crystal & symmetry & functional & result \\
\hline
PdCrTeO6 & P42nm & DFT (r2SCAN) & calculated band-gap energy 0.00 eV \\
monoclinic PdN$_2$F$_3$ & C2/m & r2SCAN+rVV10 & occupation n_4d per Pd atom 7.9; palladium 4d band centre (filled states only, valence band top at zero) -3.33 eV; occupation n_2p per N atom 3.0; nitrogen 2p band centre (filled states only, valence band top at zero) -6.19 eV; occupation n_2p per F atom 5.6; fluorine 2p band centre (filled states only, valence band top at zero) -3.72 eV \\
orthorhombic La$_2$AuGaSe$_5$ & Cmc2$_1$ & r2SCAN+rVV10 shifted to the HSE06 gap & zero-frequency electronic refractive index 3.03; optical permittivity ε$_{opt}$ 9.20; refractive index at 589 nm 3.52; long-wavelength Δn 0.038; double refraction for 589 nm light 0.274; photon energy at which the direct absorption coefficient reaches 1 μm⁻¹ 1.47 eV \\
triclinic C$_9$H$_{15}$N$_3$O & P-1 & hybrid DFT (HSE06) & calculated minimum vertical gap between the valence and conduction bands 4.85 eV; calculated band gap including spin-orbit coupling 4.76 eV \\
triclinic C$_8$H$_{11}$N$_3$O$_6$S & P-1 & r2SCAN+rVV10 & electric field gradient (EFG) V$_{zz}$ at sulfur nuclei -1.67 ×10²¹ V/m²; asymmetry parameter η of the S EFG tensor 0.72; magnitude of e²qQ/h at the S site 2.80 MHz; highest zero-field quadrupole resonance frequency of the S nuclei 1.51 MHz \\
orthorhombic La$_2$Si$_4$CN$_6$ & Pnma & hybrid DFT (HSE06) & calculated minimum vertical gap between the valence and conduction bands 3.37 eV; calculated band gap including spin-orbit coupling 3.37 eV \\
rhombohedral Na$_3$MnIn$_3$Br$_8$ & R-3m & r2SCAN+U+rVV10 & formation energy relative to the convex hull 50 meV atom⁻¹; volumetric mass density 3.93 g cm⁻³ \\
orthorhombic ordered CsMg$_{0.5}$Zn$_{0.5}$P & Ibam & r2SCAN+rVV10 shifted to the HSE06 gap & calculated absorption onset energy minus bandgap 0.76 eV; photon energy at which the direct absorption coefficient reaches 10 μm⁻¹ 2.95 eV; optical absorption coefficient for vertical transitions at a wavelength of 589 nm 0.77 per μm; ideal solar cell efficiency η (thickness L = 0.5 μm, direct absorption) 15.5 % \\
monoclinic C$_{16}$H$_{14}$CuO$_6$ & P2$_1$/c & r2SCAN+rVV10 & J$_s$ 0.035 T \\
monoclinic CrO$_2$Cl$_2$ & P2$_1$ & r2SCAN+rVV10 & average volume of chromium atoms by Bader partitioning 7.9 Å³; average volume of chlorine atoms by Bader partitioning 30.2 Å³; average volume of oxygen atoms by Bader partitioning 17.0 Å³ \\
YZn4 & I4/mmm & DFT (r2SCAN) & wavelength of the dip in R(λ) 490 nm; reflectance at the local minimum of the reflection spectrum 40 % \\
tetragonal MgPd$_5$Zn$_2$ & I4/mmm & DFT (r2SCAN) & G 54.3 GPa; Young's modulus E 145 GPa; Poisson's ratio 0.34; volumetric mass density 9.78 g cm⁻³; bulk modulus (K) 149 GPa; universal elastic anisotropy (A$_U$) 1.7 \\